Formula & Symmetry & System & Theory & Remark & Result \\
\hline
AlN(0001) with 3/4 ML of F (1 ML = one per top-layer Al atom) & - & Br atom (bonded to H, and to Al of the surface; donating an H bond to F) of intact adsorbed HBr, 1.00 nm⁻² coverage & r2SCAN on r2SCAN+rVV10 geometries & the slab has an unscreened polarization field; at best metastable, as a reacted form is lower; a bond of the surface opens & net Bader charge of the bromine atom in the ground state -0.34 e; final-state Bader charge of Br, including the core-hole charge 0.25 e; ΔN_Bader of the adsorbate (core-hole state minus ground state, overestimates charge transfer) 0.22 \\
an extra Br atom in amorphous Ru50Ta50 & - & in one cell, at the most stable site, with nearby atoms Ru 2.56, Ta 2.60, Ta 2.66, Ta 2.69, Ru 2.80, Ru 2.84, Ta 2.84, Ta 3.06 Å away & r2SCAN & a most stable site has a host atom moved to another place, and a lower one may have been missed; a learned potential made the glass & q_Bader(Br) -0.73 e; approximate partial molar volume of bromine (per atom) 21.7 Å^3; Δr_max over all host atoms (found for Ta) 1.81 Å \\
hydroxylated anatase TiO2(001), with 4.7 terminal OH per nm² & - & Br atom (no bond to the surface; accepting 2 H bonds from O) of reacted HBr (split into Br (with no bond to the surface) and H (on O)), coverage 0.78 per nm² & r2SCAN on r2SCAN+rVV10 geometries & the real surface's full reconstruction is left out; other products may be lower & net Bader charge of the bromine atom in the ground state -0.61 e; final-state Bader charge of Br, including the core-hole charge 0.13 e; ΔN_Bader of the adsorbate (core-hole state minus ground state, overestimates charge transfer) 0.26 \\
TaN & P-62m & Br migration by the interstitial mechanism, at rest Br takes a site of N and pushes that atom out, at the highest saddle for diffusion in three dimensions, Br next to 5 Ta and 4 N, host N displaced off the lattice sites & r2SCAN & - & Br Bader charge -0.63 e; Bader atomic volume of bromine 15.3 Å^3 \\